Simulation summary

When the etch step (*O)2SiF2 + HF(g) + H2O(g) → (*O)SiF3 + *OH + H2O(g) (HF breaking the Si-O back bond, with H2O as the proton's relay; once the site has reacted with 1 HF) on hydroxylated α-cristobalite SiO₂(101) with 4.9 single silanols per nm² (1.63 nm² surface cell) is calculated with ωB97M-V//r²SCAN+rVV10 with a CCSD(T) cluster correction (remark: r2SCAN+rVV10 missed its lab check on barriers; the saddle may be that of another motion), the energy barrier from the adsorbed state is 0.75 eV, the transition state energy with respect to the separated reactants is -0.35 eV, the reverse activation barrier relative to the adsorbed products is 0.55 eV and the overall activation energy with desorption included, taken as the largest climb from any state to a later one is 0.96 eV. When an H on metal at an O vacancy holding one H (charge -1; with two electrons trapped on metals) in amorphous InGaZnO4 (cooled at 3 K/ps) is calculated with HSE06 on r²SCAN geometries (remark: such values missed their lab check, which had only other elements; a learned potential made the glass; some sites may ionize in a larger cell; some sites include a lasting rearrangement of the glass; most sites are probably less stable than at charge +1), the unsigned quadrupolar coupling C_Q of the ²H nucleus, average of 19 sites is 0.062 MHz, the min abs(C_Q) for ²H over 19 sites is 0.039 MHz, the largest absolute ²H quadrupole coupling constant C_Q among 19 sites is 0.091 MHz, the site-to-site variation in the absolute ²H quadrupole coupling constant C_Q (1σ, 19 sites) is 0.016 MHz, the size of the quadrupole coupling C_Q of ²H (mean over the 3 sites where it's bonded to 1 Ga) is 0.086 MHz and the size of the quadrupole coupling C_Q of ²H (mean over the 4 sites where it's bonded to 1 Ga and 1 Zn) is 0.070 MHz. We ran transition-state theory on optB88-vdW//r²SCAN+rVV10 on butanal adsorbed on β-Si₃N₄(0001) surface terminated with 6.0 OH nm⁻² and 6.0 NH nm⁻² (1.50 nm² supercell) (remark: not checked against measurements; the slab has a lower form) and found that its Arrhenius parameter E_a of molecular desorption at 250 °C is 0.72 eV, its log10 of the first-order rate constant for molecular desorption in s⁻¹ at 150 °C is 8.1, its log10 of the first-order rate constant for molecular desorption in s⁻¹ at 250 °C is 9.8, its log10 of the first-order rate constant for molecular desorption in s⁻¹ at 350 °C is 10.9 and its log10 of the first-order rate constant for molecular desorption in s⁻¹ at 450 °C is 11.6. We ran HSE06-D3(BJ)//r²SCAN+rVV10 with a CCSD(T) cluster correction on the reaction H* + H* → H2(g) (recombinative desorption) at the two atoms of one dimer (Si-H and Si-H) on (2×1) phase of H-covered Si(001) (2.36 nm² surface cell) (remark: r2SCAN+rVV10 missed its lab check on barriers) and found that its reaction barrier is 2.88 eV and its E_a,rev (from adsorbed products) is 0.73 eV.